We ran DFT-HSE06 on a neutral La interstitial in Ba3LaFe2O9 in P-3m1 (30-atom cell) and found that its total spin moment ms of the cell is 13 μ_B and its maximum local spin moment is 3.978 μ_B.
When a neutral As vacancy in Cd3AsI3 in Pm (28-atom cell, from the pure elements) is calculated with DFT (LDA) (remark: doubtful: it includes the strain energy of another functional's geometry), the E_form is 2.3 eV.
When a (100) film of PtTi₂ (about 8 Å thick, with Cu for the outermost Pt) is calculated with HISS, the calculated band-gap energy is 0.0 eV.
We ran PBEsol+DMFT on MnO₄Pd in P-1, No. 2 and found that its largest local d moment surviving at long times in the paramagnet is 2.902 μ_B and its maximum short-time (τ = 0) d-shell moment is 3.111 μ_B.
We ran HSEsol on a (010) film of BaPZn (about 12 Å thick (on the ordered crystal's own axes), with Cu for the outermost Zn) and found that its calculated band-gap energy is 0.9 eV.
When a (110)-oriented Ge₂NbSi₄W₂ surface in I4mm, No. 107 (9.2 Å film) is calculated with SCAN+rVV10 (remark: doubtful: it includes the strain energy of another functional's geometry), the surface energy per unit area is 2.4 J/m^2.
When the (001) surface of Zr4Ag in I4/mmm (10.6 Å film) is calculated with DFT-PBEsol, the average nearest-neighbor distance is 3.016 Å, the z_max − z_min of the slab's atomic positions is 8.135 Å and the shortest interatomic distance is 3.003 Å.
We ran DFT-r2SCAN on zinc at the nickel position (Zn_Ni) in CuNiP in F-43m, No. 216 (1 in 8) and found that its density of states within about 0.4 eV of the Fermi energy is 0.546 states/eV per atom.
We ran DFT-r2SCAN on a (100)-oriented LuPd₂Si surface in Pnma, No. 62 (10.7 Å film) and found that its surface energy per unit area is 1.8 J/m^2.
When a neutral germanium-on-cobalt antisite defect (Ge_Co) in Co₄Ge₂Hf₃Si₂ in Immm, No. 71 (33-atom cell) is calculated with r2SCAN+rVV10, the density of states within about 0.4 eV of the Fermi energy is 0.463 states/eV per atom.
We ran DFT-PBEsol on As substituting for Se in a sheet of GeSSe (8.33% As) and found that its density of states within about 0.4 eV of the Fermi energy is 0.219 states/eV per atom.
We ran DFT-PBEsol on a (100)-oriented palladium tetrafluoride surface in Fdd2, No. 43 (11.5 Å film) and found that its ionization energy is 8.7 eV.
When vanadium at the niobium position in Nb₂Ni₇ in C2/m, No. 12 (25% V) is calculated with DFT-r2SCAN (remark: doubtful), the lattice parameter b is 7.996 Å and the unit-cell parameter c is 6.150 Å.
We ran DFT-r2SCAN on Cu7In6 in R-3m and found that its lattice parameter a is 5.230 Å, its unit-cell parameter c is 27.17 Å, its theoretical density is 8.776 g/cm³, its average nearest-neighbor distance is 2.669 Å and its shortest interatomic distance is 2.553 Å.
We ran DFT-r2SCAN on arsenic at the phosphorus position (As_P) (next to 4 N) in N₆OP₄ in Pnnm, No. 58 (1 in 16) and found that its lattice parameter a is 6.143 Å, its lattice parameter b is 6.883 Å, its unit-cell parameter c is 6.874 Å, its average bond length at the dopant site (4 nearest neighbors) is 1.754 Å and its change in average atomic volume is 1.331 %.
We ran SOGGA on ordered Hf₂Zr₁.₅Ti₁.₅Cu in R-3m, No. 166 and found that its E_form is 0.1 eV atom⁻¹.
We ran PET-OMat-S (machine-learned potential) on Ni substituting for Au in CaAu4Cd2 in I4/mmm (1 in 16) and found that its ΔE_sub is 0.9 eV.
We ran DFT (LDA) on a (110) film of PtPdCu2 (about 8 Å thick, with Mg for the outermost Cu) and found that its density of states within about 0.2 eV of the Fermi energy is 0.378 states/eV per atom.
When a neutral Zn vacancy in BaMgPt2Zn in I-4m2 (25-atom cell, from the pure elements) is calculated with DFT-HSE06 (remark: doubtful: it includes the strain energy of another functional's geometry), the E_form is 1.6 eV.
When a neutral sulfur-site vacancy (V_S) (site 6 of 7) in ordered Mg₀.₁₂₅Zn₀.₈₇₅S₀.₈₇₅Te₀.₁₂₅ in P1, No. 1 (32-atom cell, from the pure elements) is calculated with MACE-MPA-0 (machine-learned potential), the E_form is 3.7 eV.
When hafnium at the cobalt position (Hf_Co) in Co₂Si₂Zr in I4/mmm, No. 139 (1 in 10) is calculated with DFT-HSE06, the density of states within about 0.4 eV of the Fermi energy is 0.327 states/eV per atom.
We ran DFT-r2SCAN on the (11-20) surface of SnGe4S2Se3 in R3m (5.9 Å film) (remark: doubtful: it includes the strain energy of another functional's geometry) and found that its surface energy per unit area is 0.3 J/m^2.
We ran DFT-PBEsol on a (100)-oriented Ag₂AlBO₄ surface in I-4, No. 82 (12.0 Å film) and found that its surface energy per unit area is 1.4 J/m^2.
We ran DFT-HSE06 on a (100)-oriented BaF₅IPb₂ surface in P4/nmm, No. 129 (12.0 Å film) and found that its conduction band minimum below the vacuum level is 3.1 eV.